revPBE predicts that ScZrTaV [Pmm2] (+2.25% biaxial strain in the (001) plane) has a density of states within about 0.2 eV of the Fermi energy of 1.166 states/eV per atom and a Fermi velocity averaged over the Fermi surface of 2.992 10⁵ m/s.
LAK predicts that VFeCoGe [F-43m, #216] ([111] axis strained by -2.25%, remaining dimensions unchanged) has a density of states within about 0.2 eV of the Fermi energy of 0.225 states/eV per atom, a Fermi velocity averaged over the Fermi surface of 2.015 10⁵ m/s, a near-E_F spin polarization of 62.90 % and a max. atomic spin moment m_s of 1.396 μ_B.
PBEsol gives Pt3Al [Pm-3m, #221] ((001)-plane biaxial strain: -1.6%) a density of states within about 0.2 eV of the Fermi energy of 0.657 states/eV per atom, a Fermi velocity averaged over the Fermi surface of 3.917 10⁵ m/s, an energy relative to the unstrained structure of 9.030 meV atom⁻¹ and an average of the two in-plane principal stresses (tension taken as positive) of -6.191 GPa.
LDA predicts that GaBAsSb [Pmm2, #25] (remark: doubtful) has a density of states within about 0.2 eV of the Fermi energy of 0.056 states/eV per atom.